surface decomposition of CH$_3$CNCH$_3$* to CH$_3$NCCH$_2$* + H* on the Al termination of RuAl(100); harmonic transition-state theory on RPBE//rev-vdW-DF2; log10 of the forward rate constant in s⁻¹ (200 °C): -2.4; log10 of the forward rate constant in s⁻¹ (300 °C): 0.1; log10 of the forward rate constant in s⁻¹ (400 °C): 1.9; log10 of the backward rate constant in s⁻¹ (300 °C, per site at unit coverages): 3.3
an isolated pair of neutral Co and Lu atoms, lowest electronic state found, classical scattering by the repulsive part of the potential, Co striking Lu at rest, by laboratory energy; scalar-relativistic r²SCAN (remark: not checked against measurements); nuclear stopping cross section (at 134 eV): 192 eV Å²; nuclear stopping cross section (at 401 eV): 384 eV Å²; nuclear stopping cross section (at 1337 eV): 760 eV Å²; nuclear stopping cross section (at 4010 eV): 1270 eV Å²
polar Pca2₁ ZrO$_2$ containing Sm on 6.25% of cation sites together with compensating O-site vacancies on 1.56% of O sites, fully relaxed at zero stress, one Zr$_{30}$Sm$_2$O$_{63}$ special quasirandom structure, uniform switching path that exchanges the polar and spacer layers; LDA (remark: not checked against measurements); switching barrier: 28.8 meV per formula unit; energy of the reversed state relative to the start, with the dopants left in place: 20.3 meV per formula unit; spontaneous polarization (half the charge switched along c): 49.0 μC/cm²
CH$_3$CH$_2$C* dissociation to CH$_3$CHC* + H* over the Ru/Si-terminated CsCl-type RuSi(110) slab; rev-vdW-DF2 (remark: not checked against measurements); reaction energy (each species adsorbed separately): -0.01 eV
cleavage of the Si–O bond in Si(CH$_3$)(OH)$_2$-OSiH$_3$, a molecular model of low-k organosilicate glass, by aqueous NH$_3$, extra explicit waters: 3, etchant: 1 M, mechanism: associative; LC-ωPBE-D3(BJ)/SMD//B3LYP-D4 (remark: this method missed its lab check); Gibbs energy of the reactant complex relative to the separated reactants (25 °C): 27.3 kJ/mol; Gibbs energy of the first transition state relative to the separated reactants (Si-N forms, 25 °C): 63.9 kJ/mol; Gibbs energy of the intermediate relative to the separated reactants (adduct, 25 °C): 56.7 kJ/mol; Gibbs energy of the second transition state relative to the separated reactants (Si-O breaks, 25 °C): 112.4 kJ/mol; Gibbs energy of the product complex relative to the separated reactants (25 °C): 82.7 kJ/mol
Si(100)-(2×1) with the dangling bond of every dimer atom saturated by one H, N atom (in C12H30HfN3; bonded to 2 C and Hf; one of 3 alike) of the adsorbed product of the step Si-H* + Hf(NEt2)4 → Si-Hf(NEt2)3* + HNEt2, at a coverage of 0.85/nm²; r²SCAN on r²SCAN+rVV10 geometries (remark: the product may have lower forms); Bader charge of N (ground state): -1.31 e; Bader charge of N (with the core hole, counting its charge): -1.21 e; adsorbate's gain of Bader electrons with the core hole (which overstates the charge transfer): 0.21
HfO$_2$ + 6.25 at.% Ce (cation basis), orthorhombic Pbca, antipolar, in-plane lattice fixed to the polar phase's (001) plane at -3% biaxial strain, most stable orientation of this phase, one Hf$_{30}$Ce$_2$O$_{64}$ special quasirandom structure; LDA (remark: not checked against measurements); shortest edge of the pseudocubic cell: 4.856 Å; middle edge of the pseudocubic cell: 5.044 Å; longest edge of the pseudocubic cell: 5.243 Å
gas-phase reaction Ti(C5Me5)Br3 → Ti(C5Me5)Br2 + Br; a collision-limit estimate on r²SCAN-D4//PBE0-D3(BJ) (remark: not checked against measurements; the functionals disagree widely); log10 of an upper bound on the high-pressure rate constant in s⁻¹ (200 °C): -18.5; log10 of an upper bound on the high-pressure rate constant in s⁻¹ (300 °C): -12.3; log10 of an upper bound on the high-pressure rate constant in s⁻¹ (400 °C): -8.0